Compound & Space group & Method & Abbe value & Variation of the optical absorption onset with polarisation [eV] & High-frequency dielectric constant ε$_{∞}$ in the independent-particle approximation & Photovoltaic efficiency limit for an absorber thickness of 500 nm [%] & α(589 nm) [per μm] \\
\hline
cubic ordered Mg$_{0.75}$Zn$_{0.25}$S & P-43m, no. 215 & r2SCAN with independent particles and HSE06's gap & 23.2 & 0.00 & 4.16 & 0.0 & 0.00 \\